Simulation summary

Crystal; Space group; Method; Result
tetragonal Pd4Ba2Ge3As; P-4m2, no. 115; r2SCAN; "plasma frequency 3.86 eV; rms Fermi velocity 4.97 ×10⁵ m/s; resistivity times mean free path 17.9 ×10⁻¹⁶ Ω m²; lowest plasma frequency 2.32 eV; highest plasma frequency 4.43 eV; resistivity times mean free path along best axis 13.2 ×10⁻¹⁶ Ω m²"
monoclinic TiPrCsS4; P21/m, no. 11; r2SCAN+rVV10 shifted to the HSE06 gap; "refractive index at long wavelengths 2.26; electronic permittivity 5.13; refractive index at 589 nm 2.41; birefringence at long wavelengths 0.104; birefringence at 589 nm 0.139; Abbe number 11"